DFT results

Formula & Symmetry & Theory & Remark & ΔE$_{mix}$ vs. Fm-3m Pt and Fm-3m Rh [meV per atom] \\
\hline
cubic PtRh$_{3}$ & Pm-3m & AM05 & doubtful: it includes the strain energy of another functional's geometry & -13.15 \\